{"formula": "monoclinic La4S4Te3", "sg": "C2/m, no. 12", "case": "holes", "xc": "r2SCAN with spin–orbit coupling", "Seebeck coefficient at 300 K (doping 1e+18 per cm³) [μV/K]": 650, "Seebeck coefficient at 300 K (doping 1e+19 per cm³) [μV/K]": 452, "Seebeck coefficient at 300 K (doping 1e+20 per cm³) [μV/K]": 258, "Seebeck coefficient at 300 K (doping 1e+21 per cm³) [μV/K]": 77}